Computed values

Q: What does PBEsol give for the band of the antisymmetric Hf-O stretch of O bonded to two Hf and Mo (mixed with the Hf-O stretch of O bonded to two Hf and Mo; antisymmetric Mo-O stretch of O bonded to two Hf and Mo; the lower in wavenumber of 2 such; one mode per cell) at the reacting site after the step O-H* + O-MoO2Cl* → (O)2MoO2* + HCl (earlier: MoO2Cl2 binds at O-H and loses Cl as HCl) on hydroxylated monoclinic HfO2(001) slab carrying 7.6 bridging OH groups per square nanometer (1.1 nm² cell) (remark: not checked against measurements; the product may have lower forms; less sure, as it couples to atoms that were held; rough, from few k-points)?
A: The infrared intensity (per cell, summed over both in-plane directions) is 410 km/mol.

Q: What does r2SCAN+rVV10 give for the band of the antisymmetric Hf-N stretch of N bonded to two C and Hf (mixed with the rock of CH3 bonded to C; rock of CH3 bonded to N; one mode per cell) at the reacting site after the step N-H* + Hf(NEtMe)4 → N-Hf(NEtMe)3* + HNEtMe on Si(100)-(2×1), with one NH2 and one H on each dimer, and every NH2 on the same side of the row (1.2 nm² cell) (remark: not checked against measurements; the product may have lower forms)?
A: The infrared intensity (per cell, field normal to the surface) is 2.6 km/mol.

Q: What does PBEsol give for the band of the bend of OH bonded to Si and Y (one mode per cell) at the reacting site after the step Y-O-H* + HfCl4 → Y-O-HfCl3* + HCl (earlier: YCp3 binds at O-H and loses Cp as CpH, then H2O replaces the grafted group's Cp with OH, releasing CpH (twice)) on α-cristobalite SiO2(101) surface with 4.9 single silanol groups per nm² (1.6 nm² cell) (remark: not checked against measurements; another conformer than in r2SCAN+rVV10; one OH had gained or lost an atom beforehand, which the equation doesn't show; the product may have lower forms; rough, from few k-points)?
A: The infrared intensity (per cell, summed over both in-plane directions) is 5.9 km/mol.

Q: What does r2SCAN+rVV10 give for the band of the antisymmetric Si-C stretch of CH3 bonded to Mo and Si (one mode per cell) at the reacting site after the step SiMe3(NMe2) → SiMe3* + NMe2* on adsorbate-free Mo(110) (1.1 nm² cell) (remark: not checked against measurements; the product may have lower forms)?
A: The infrared intensity (per cell, field normal to the surface) is 0.0 km/mol.

Q: What does r2SCAN+rVV10 give for the band of the bend of CH bonded to two C and Co (mixed with the C-C stretch of CH bonded to two C and Co; the 3rd highest in wavenumber of 6 such; 2 modes per cell) at the reacting site after the step CoCp(CO)2 → Co(C5H5)(CO)* + CO* on adsorbate-free Rh(111) (1.0 nm² cell) (remark: not checked against measurements; the product may have lower forms)?
A: The infrared intensity (per cell, field normal to the surface) is 0.8 km/mol.

Q: What does PBEsol give for the band of the Si-C stretch of CH3 bonded to Si (one mode per cell) at the reacting site before the step SiMe3* → SiMe2* + Me* (earlier: SiMe3(NMe2) dissociates at its bond to NMe2) on adsorbate-free Ru(0001) (1.0 nm² cell) (remark: not checked against measurements)?
A: The infrared intensity (per cell, field normal to the surface) is 1.6 km/mol.

Q: What does PBEsol give for the band of the scissor of SiH2 bonded to C and Ge (one mode per cell) at the reacting site after the step SiH3CH3(g) → SiH2CH3* + H* (at the two atoms of one dimer (bare Ge and bare Ge)) on clean Ge(001)-2×1 (2.6 nm² cell) (remark: not checked against measurements; the product may have lower forms; rough, from few k-points)?
A: The infrared intensity (per cell, summed over both in-plane directions) is 87 km/mol.

Task: estimate the r2SCAN+rVV10 result for the band of the Si-O stretch of OH bonded to Si (the higher in wavenumber of 2 such; one mode per cell) on β-phase Si3N4 (0001) surface with areal densities of 6.0 OH/nm² and 6.0 NH/nm² (1.5 nm² cell) (remark: not checked against measurements).
Answer: infrared intensity (per cell, field normal to the surface) 320 km/mol

Task: estimate the r2SCAN+rVV10 result for the band of the O-Zn stretch of Zn bonded to two O (mixed with the In-O stretch of O bonded to Ga, In and Zn; one mode per cell) at the reacting site after the step O-H* + O-ZnEt* → (O)2Zn* + C2H6 (earlier: ZnEt2 binds at O-H and loses Et as C2H6) on a-InGaZnO4 surface at a coverage of 6.9 OH/nm² (1.2 nm² cell) (remark: not checked against measurements; one small patch, and a learned potential made the glass; the product may have lower forms).
Answer: infrared intensity (per cell, field normal to the surface) 28 km/mol